| crystal | symmetry | case | functional | remark | result |
|---|---|---|---|---|---|
| monoclinic Ca3AsP | P21/c | conduction-band electrons | r2SCAN + SOC | The undoped crystal's own electrons and holes change the coefficient by 10 μV/K or more up to 10¹⁸ per cm³ at 900 K, and the second set's often at heavier doping and lower temperature too. Those values hang on the gap, and on giving electrons and holes the same relaxation time. r2SCAN usually makes a gap too narrow. HSE06 gives these bands a gap of 1.48 eV | S at carrier concentration 1e+18 cm⁻³ and T = 300 K -506 μV K⁻¹; S at carrier concentration 1e+19 cm⁻³ and T = 300 K -326 μV K⁻¹; S at carrier concentration 1e+20 cm⁻³ and T = 300 K -203 μV K⁻¹; S at carrier concentration 1e+21 cm⁻³ and T = 300 K -86 μV K⁻¹ |
| AgMg2InS4 | I-42m | holes | r2SCAN + SOC | - | S at carrier concentration 1e+18 cm⁻³ and T = 300 K 685 μV K⁻¹; S at carrier concentration 1e+19 cm⁻³ and T = 300 K 488 μV K⁻¹; S at carrier concentration 1e+20 cm⁻³ and T = 300 K 297 μV K⁻¹; S at carrier concentration 1e+21 cm⁻³ and T = 300 K 140 μV K⁻¹ |
| tetragonal GaIn5F8 | I-4 | positive charge carriers (holes) | HSE06 + SOC | - | S at carrier concentration 1e+18 cm⁻³ and T = 300 K 757 μV K⁻¹; S at carrier concentration 1e+19 cm⁻³ and T = 300 K 558 μV K⁻¹; S at carrier concentration 1e+20 cm⁻³ and T = 300 K 361 μV K⁻¹; S at carrier concentration 1e+21 cm⁻³ and T = 300 K 168 μV K⁻¹ |
| orthorhombic Ba4SeS3 | Cmmm | conduction-band electrons | r2SCAN + SOC | - | S at carrier concentration 1e+18 cm⁻³ and T = 300 K -502 μV K⁻¹; S at carrier concentration 1e+19 cm⁻³ and T = 300 K -306 μV K⁻¹; S at carrier concentration 1e+20 cm⁻³ and T = 300 K -129 μV K⁻¹; S at carrier concentration 1e+21 cm⁻³ and T = 300 K -32 μV K⁻¹ |
| monoclinic SnPtSe4 | P2/m | conduction-band electrons | HSE06 + SOC | - | S at carrier concentration 1e+18 cm⁻³ and T = 300 K -632 μV K⁻¹; S at carrier concentration 1e+19 cm⁻³ and T = 300 K -434 μV K⁻¹; S at carrier concentration 1e+20 cm⁻³ and T = 300 K -242 μV K⁻¹; S at carrier concentration 1e+21 cm⁻³ and T = 300 K -78 μV K⁻¹ |
| monoclinic ZrPbO3 | Cm | conduction-band electrons | HSE06 + SOC | - | S at carrier concentration 1e+18 cm⁻³ and T = 300 K -382 μV K⁻¹; S at carrier concentration 1e+19 cm⁻³ and T = 300 K -192 μV K⁻¹; S at carrier concentration 1e+20 cm⁻³ and T = 300 K -58 μV K⁻¹ |
| monoclinic AlGaCu2Se2S2 | C2 | conduction-band electrons | r2SCAN + SOC | - | S at carrier concentration 1e+18 cm⁻³ and T = 300 K -276 μV K⁻¹; S at carrier concentration 1e+19 cm⁻³ and T = 300 K -110 μV K⁻¹; S at carrier concentration 1e+20 cm⁻³ and T = 300 K -32 μV K⁻¹ |
| skutterudite IrSb3 | - | conduction-band electrons | HSE06 + SOC | - | S at carrier concentration 1e+18 cm⁻³ and T = 300 K -352 μV K⁻¹; S at carrier concentration 1e+19 cm⁻³ and T = 300 K -175 μV K⁻¹; S at carrier concentration 1e+20 cm⁻³ and T = 300 K -106 μV K⁻¹; S at carrier concentration 1e+21 cm⁻³ and T = 300 K -83 μV K⁻¹ |
| tetragonal GaAg2BSe4 | I-4 | conduction-band electrons | r2SCAN + SOC | - | S at carrier concentration 1e+18 cm⁻³ and T = 300 K -237 μV K⁻¹; S at carrier concentration 1e+19 cm⁻³ and T = 300 K -84 μV K⁻¹; S at carrier concentration 1e+20 cm⁻³ and T = 300 K -23 μV K⁻¹ |
| tetragonal CdAg2SiS4 | I-42m | conduction-band electrons | HSE06 + SOC | - | S at carrier concentration 1e+18 cm⁻³ and T = 300 K -305 μV K⁻¹; S at carrier concentration 1e+19 cm⁻³ and T = 300 K -129 μV K⁻¹; S at carrier concentration 1e+20 cm⁻³ and T = 300 K -35 μV K⁻¹ |
| monoclinic Bi3SbS6 | P21/m | conduction-band electrons | HSE06 + SOC | - | S at carrier concentration 1e+18 cm⁻³ and T = 300 K -452 μV K⁻¹; S at carrier concentration 1e+19 cm⁻³ and T = 300 K -259 μV K⁻¹; S at carrier concentration 1e+20 cm⁻³ and T = 300 K -92 μV K⁻¹; S at carrier concentration 1e+21 cm⁻³ and T = 300 K -32 μV K⁻¹ |
| monoclinic ZrCu2Ba2S5 | C2/m | conduction-band electrons | HSE06 + SOC | - | S at carrier concentration 1e+18 cm⁻³ and T = 300 K -469 μV K⁻¹; S at carrier concentration 1e+19 cm⁻³ and T = 300 K -275 μV K⁻¹; S at carrier concentration 1e+20 cm⁻³ and T = 300 K -116 μV K⁻¹; S at carrier concentration 1e+21 cm⁻³ and T = 300 K -30 μV K⁻¹ |
| cubic AlCsO2 | Fd-3m | positive charge carriers (holes) | r2SCAN + SOC | - | S at carrier concentration 1e+18 cm⁻³ and T = 300 K 756 μV K⁻¹; S at carrier concentration 1e+19 cm⁻³ and T = 300 K 558 μV K⁻¹; S at carrier concentration 1e+20 cm⁻³ and T = 300 K 360 μV K⁻¹; S at carrier concentration 1e+21 cm⁻³ and T = 300 K 162 μV K⁻¹ |
| rhombohedral GaS | R-3m | conduction-band electrons | r2SCAN + SOC | - | S at carrier concentration 1e+18 cm⁻³ and T = 300 K -556 μV K⁻¹; S at carrier concentration 1e+19 cm⁻³ and T = 300 K -359 μV K⁻¹; S at carrier concentration 1e+20 cm⁻³ and T = 300 K -174 μV K⁻¹; S at carrier concentration 1e+21 cm⁻³ and T = 300 K -56 μV K⁻¹ |
| cubic SnCdLi2 | F-43m | positive charge carriers (holes) | r2SCAN + SOC | The undoped crystal's own electrons and holes change the coefficient by 10 μV/K or more up to 10²⁰ per cm³ at 300 K, up to 10²⁰ at 600 K and up to 10²⁰ at 900 K, and the second set's often at heavier doping and lower temperature too. Those values hang on the overlap, and on giving electrons and holes the same relaxation time. r2SCAN can close a real gap. HSE06 gives these bands no gap | S at carrier concentration 1e+18 cm⁻³ and T = 300 K 23 μV K⁻¹; S at carrier concentration 1e+19 cm⁻³ and T = 300 K 26 μV K⁻¹; S at carrier concentration 1e+20 cm⁻³ and T = 300 K 48 μV K⁻¹; S at carrier concentration 1e+21 cm⁻³ and T = 300 K 18 μV K⁻¹ |
| orthorhombic CdAg2GeS4 | Pna21 | positive charge carriers (holes) | HSE06 + SOC | - | S at carrier concentration 1e+18 cm⁻³ and T = 300 K 589 μV K⁻¹; S at carrier concentration 1e+19 cm⁻³ and T = 300 K 392 μV K⁻¹; S at carrier concentration 1e+20 cm⁻³ and T = 300 K 203 μV K⁻¹; S at carrier concentration 1e+21 cm⁻³ and T = 300 K 70 μV K⁻¹ |
| triclinic Nb2Li6O7 | P-1 | positive charge carriers (holes) | HSE06 + SOC | - | S at carrier concentration 1e+18 cm⁻³ and T = 300 K 664 μV K⁻¹; S at carrier concentration 1e+19 cm⁻³ and T = 300 K 466 μV K⁻¹; S at carrier concentration 1e+20 cm⁻³ and T = 300 K 269 μV K⁻¹; S at carrier concentration 1e+21 cm⁻³ and T = 300 K 90 μV K⁻¹ |
| orthorhombic ZrCs2Se3 | Cmcm | positive charge carriers (holes) | HSE06 + SOC | - | S at carrier concentration 1e+18 cm⁻³ and T = 300 K 563 μV K⁻¹; S at carrier concentration 1e+19 cm⁻³ and T = 300 K 366 μV K⁻¹; S at carrier concentration 1e+20 cm⁻³ and T = 300 K 183 μV K⁻¹; S at carrier concentration 1e+21 cm⁻³ and T = 300 K 42 μV K⁻¹ |
| rhombohedral Bi6O8S | R-3 | positive charge carriers (holes) | r2SCAN + SOC | - | S at carrier concentration 1e+18 cm⁻³ and T = 300 K 682 μV K⁻¹; S at carrier concentration 1e+19 cm⁻³ and T = 300 K 485 μV K⁻¹; S at carrier concentration 1e+20 cm⁻³ and T = 300 K 294 μV K⁻¹; S at carrier concentration 1e+21 cm⁻³ and T = 300 K 127 μV K⁻¹ |
| orthorhombic Bi2BaSe4 | Cmcm | positive charge carriers (holes) | HSE06 + SOC | - | S at carrier concentration 1e+18 cm⁻³ and T = 300 K 513 μV K⁻¹; S at carrier concentration 1e+19 cm⁻³ and T = 300 K 330 μV K⁻¹; S at carrier concentration 1e+20 cm⁻³ and T = 300 K 189 μV K⁻¹; S at carrier concentration 1e+21 cm⁻³ and T = 300 K 60 μV K⁻¹ |
| monoclinic TiZr2Pb3O9 | Cm | positive charge carriers (holes) | r2SCAN + SOC | - | S at carrier concentration 1e+18 cm⁻³ and T = 300 K 484 μV K⁻¹; S at carrier concentration 1e+19 cm⁻³ and T = 300 K 289 μV K⁻¹; S at carrier concentration 1e+20 cm⁻³ and T = 300 K 132 μV K⁻¹; S at carrier concentration 1e+21 cm⁻³ and T = 300 K 59 μV K⁻¹ |
| B1 BaSe | - | conduction-band electrons | HSE06 + SOC | - | S at carrier concentration 1e+18 cm⁻³ and T = 300 K -493 μV K⁻¹; S at carrier concentration 1e+19 cm⁻³ and T = 300 K -298 μV K⁻¹; S at carrier concentration 1e+20 cm⁻³ and T = 300 K -123 μV K⁻¹; S at carrier concentration 1e+21 cm⁻³ and T = 300 K -31 μV K⁻¹ |
| Ba4YSbO8 | Cmmm | electrons | HSE06 + SOC | - | S at carrier concentration 1e+18 cm⁻³ and T = 300 K -417 μV K⁻¹; S at carrier concentration 1e+19 cm⁻³ and T = 300 K -225 μV K⁻¹; S at carrier concentration 1e+20 cm⁻³ and T = 300 K -76 μV K⁻¹ |
| Y2SiO4Se | Pbcm | electrons | r2SCAN + SOC | - | S at carrier concentration 1e+18 cm⁻³ and T = 300 K -606 μV K⁻¹; S at carrier concentration 1e+19 cm⁻³ and T = 300 K -408 μV K⁻¹; S at carrier concentration 1e+20 cm⁻³ and T = 300 K -218 μV K⁻¹; S at carrier concentration 1e+21 cm⁻³ and T = 300 K -79 μV K⁻¹ |